First-principles data

| Formula | Symmetry | Case | Theory | Electronic DOS in a window of about ±0.2 eV centered on the Fermi energy [states/eV per atom] | Energy relative to the unstrained structure [meV per atom] | Average in-plane normal stress (+ tensile, − compressive) [GPa] |
|---|---|---|---|---|---|---|
| PdPt3SiGe3 | Pm | -0.5% biaxial strain in the (001) plane | DFT-r2SCAN | 0.272 | 0.671 | -1.151 |